{"formula": "olivine Mg2GeO4", "case": "ion: H, by: interstitial, directions: 1", "xc": "r²SCAN (on a learned potential's structures, which DFT didn't relax again where its forces were small, with any size correction from that potential's own relaxations)", "lowest energy barrier for long-range migration of interstitial H [eV]": 0.284}
{"formula": "In1 O4 V1", "sg": "Cmcm", "xc": "r²SCAN (on a learned potential's structures, which DFT didn't relax again where its forces were small, with any size correction from that potential's own relaxations)", "remark": "here with no correction for the supercell's size", "lowest energy barrier for long-range migration of interstitial H [eV]": 0.084}
{"formula": "Sb1 Sc5 Te5", "sg": "C2/m", "case": "ion: H, by: interstitial, directions: 1", "xc": "r²SCAN+rVV10 (on a learned potential's structures, which DFT didn't relax again where its forces were small, with any size correction from that potential's own relaxations)", "lowest energy barrier for long-range migration of interstitial H [eV]": 0.23}
{"formula": "Cr1 Li4 O5", "sg": "C2/c", "xc": "r²SCAN (on a learned potential's structures, which DFT didn't relax again where its forces were small, with any size correction from that potential's own relaxations)", "lowest energy barrier for long-range migration of interstitial H [eV]": 0.682}
{"formula": "A-type Y2O3", "sg": "P-3m1", "xc": "r²SCAN (on a learned potential's structures, which DFT didn't relax again where its forces were small, with any size correction from that potential's own relaxations)", "lowest energy barrier for long-range migration of interstitial H [eV]": 0.295}
{"formula": "Lu1 O6 Ta1 Ti1", "sg": "P2_1/c", "xc": "r²SCAN (on a learned potential's structures, which DFT didn't relax again where its forces were small, with any size correction from that potential's own relaxations)", "remark": "here with no correction for the supercell's size", "lowest energy barrier for long-range migration of interstitial H [eV]": 0.597}
{"formula": "Fe1 O3 Ti1", "sg": "Cc", "xc": "r²SCAN+U (on a learned potential's structures, which DFT didn't relax again where its forces were small, with any size correction from that potential's own relaxations)", "lowest energy barrier for long-range migration of interstitial H [eV]": 0.488}
{"formula": "O8 Sc2 V3", "sg": "P-1", "xc": "r²SCAN+U (on a learned potential's structures, which DFT didn't relax again where its forces were small, with any size correction from that potential's own relaxations)", "lowest energy barrier for long-range migration of interstitial H [eV]": 1.022}
{"formula": "zircon LuVO4", "xc": "r²SCAN (on a learned potential's structures, which DFT didn't relax again where its forces were small, with any size correction from that potential's own relaxations)", "remark": "here with no correction for the supercell's size", "lowest energy barrier for long-range migration of interstitial H [eV]": 0.375}
{"formula": "In1 Lu1 O3", "sg": "P6_3cm", "xc": "r²SCAN (on a learned potential's structures, which DFT didn't relax again where its forces were small, with any size correction from that potential's own relaxations)", "remark": "here with no correction for the supercell's size", "lowest energy barrier for long-range migration of interstitial H [eV]": 0.65}
{"formula": "Zn2SiO4 phase IV", "xc": "r²SCAN (on a learned potential's structures, which DFT didn't relax again where its forces were small, with any size correction from that potential's own relaxations)", "lowest energy barrier for long-range migration of interstitial H [eV]": 0.816}
{"formula": "Ho2 O6 W1", "sg": "P2/c", "xc": "r²SCAN (on a learned potential's structures, which DFT didn't relax again where its forces were small, with any size correction from that potential's own relaxations)", "lowest energy barrier for long-range migration of interstitial H [eV]": 0.524}